Computed values

| Crystal | Space group | Theory | Calculated least direct gap [eV] | measured |
|---|---|---|---|---|
| CdSiP2 | I-42d | hybrid DFT (HSE06) | 2.01 | smallest direct gap 2.65 eV (298 K) |
| InAsS | Pnma | hybrid DFT (HSE06) | 1.63 | - |